compound & system & theory & strain-induced change in total energy [meV per atom] & uniaxial stress σ (positive in tension) [GPa] \\
\hline
β-SiC & uniaxial strain ε = +3.6% along [110] & PBEsol+D3(BJ) & 17.81 & 15.02 \\